{"compound": "MnPaReO₆", "space_group": "No. 163", "method": "r2SCAN+U", "E_f [eV atom⁻¹]": -2.56}
{"compound": "TiNiGa", "space_group": "P-62m", "method": "r²SCAN", "E_f [eV atom⁻¹]": -0.58}
{"compound": "C₁₈H₂₀N₄O₄", "space_group": "No. 1", "method": "r2SCAN+rVV10", "E_f [eV atom⁻¹]": -0.18}
{"compound": "C11H16O5", "space_group": "P-1", "method": "r2SCAN+rVV10", "E_f [eV atom⁻¹]": -0.36}
{"compound": "Rb₂MnCl₅", "space_group": "No. 107", "method": "r2SCAN+U+rVV10", "E_f [eV atom⁻¹]": -1.79}
{"compound": "Mn₆O₇F₅", "space_group": "No. 8", "method": "r2SCAN+U", "E_f [eV atom⁻¹]": -2.27}
{"compound": "CsLiSnTe₂", "space_group": "No. 12", "method": "r2SCAN+rVV10", "E_f [eV atom⁻¹]": -0.84}
{"compound": "La3YV4O16", "space_group": "C222", "method": "r²SCAN", "E_f [eV atom⁻¹]": -3.28}
{"compound": "Li₂YNpS₄", "space_group": "No. 10", "method": "r²SCAN", "E_f [eV atom⁻¹]": -2.00}
{"compound": "NaBeAsO₄", "space_group": "No. 82", "method": "r²SCAN", "E_f [eV atom⁻¹]": -2.08}
{"compound": "TaCu₄Au", "space_group": "No. 216", "method": "r²SCAN", "E_f [eV atom⁻¹]": -0.02}
{"compound": "LiYCdCl₆", "space_group": "No. 163", "method": "r2SCAN+rVV10", "E_f [eV atom⁻¹]": -2.12}
{"compound": "Cr₂MnRuN", "space_group": "No. 38", "method": "r²SCAN", "E_f [eV atom⁻¹]": -0.19}
{"compound": "Rb₃Nd₂TbS₆", "space_group": "No. 12", "method": "r2SCAN+rVV10", "E_f [eV atom⁻¹]": -2.15}
{"compound": "Ta₂GaSb₃", "space_group": "No. 115", "method": "r²SCAN", "E_f [eV atom⁻¹]": -0.14}
{"compound": "Sc2MgNb", "space_group": "Cmmm", "method": "r²SCAN", "E_f [eV atom⁻¹]": 0.05}
{"compound": "MgRh₂RuO₆", "space_group": "No. 146", "method": "r²SCAN", "E_f [eV atom⁻¹]": -1.37}
{"compound": "Ta₂MoIr", "space_group": "No. 225", "method": "r²SCAN", "E_f [eV atom⁻¹]": -0.44}
{"compound": "Na₄Bi₂O₅", "space_group": "No. 2", "method": "r²SCAN", "E_f [eV atom⁻¹]": -1.52}
{"compound": "Ce₃MnAlS₇", "space_group": "No. 173", "method": "r²SCAN", "E_f [eV atom⁻¹]": -2.00}
{"compound": "La₂RhCu₃", "space_group": "No. 25", "method": "r²SCAN", "E_f [eV atom⁻¹]": -0.34}
{"compound": "Ag₅Cl₂F₅", "space_group": "No. 2", "method": "r²SCAN", "E_f [eV atom⁻¹]": -1.06}
{"compound": "Cr2Rh5Ir", "space_group": "Amm2", "method": "r²SCAN", "E_f [eV atom⁻¹]": -0.14}
{"compound": "SrZn₂Al₂", "space_group": "No. 123", "method": "r²SCAN", "E_f [eV atom⁻¹]": -0.29}
{"compound": "Sc₃Al", "space_group": "No. 221", "method": "r²SCAN", "E_f [eV atom⁻¹]": -0.26}
{"compound": "Zn₄O(AsO₄)₂", "space_group": "No. 14", "method": "r²SCAN", "E_f [eV atom⁻¹]": -1.54}
{"compound": "BaBe₂(AsO₄)₂", "space_group": "No. 164", "method": "r²SCAN", "E_f [eV atom⁻¹]": -2.26}
{"compound": "Ba₃CaB₂₄", "space_group": "No. 123", "method": "r²SCAN", "E_f [eV atom⁻¹]": -0.49}
{"compound": "Sr₂HoMoO₆", "space_group": "No. 14", "method": "r2SCAN+U", "E_f [eV atom⁻¹]": -3.10}
{"compound": "TlCeCdTe₃", "space_group": "No. 63", "method": "r2SCAN+rVV10", "E_f [eV atom⁻¹]": -0.99}
{"compound": "Tl₄Ce₃ScS₈", "space_group": "No. 166", "method": "r2SCAN+rVV10", "E_f [eV atom⁻¹]": -1.64}
{"compound": "Ho5V2O12", "space_group": "P-1", "method": "r2SCAN+U", "E_f [eV atom⁻¹]": -3.56}